First-principles data

GGA-PBE run on ordered Ga₀.₂₅Sc₀.₇₅N [Pm] finished: volume = 13 Å³ per atom
MACE-MPA-0 (machine-learned potential) run on ScInAlGaO6 [R3] finished: volume = 11 Å³ per atom
SevenNet-l3i5 (machine-learned potential) run on Ca₉SnGe₂O₃ [P3̄m1] finished: volume = 22 Å³ per atom
r2SCAN+rVV10 run on HfTiSe4 [C2/m] finished: volume = 24 Å³ per atom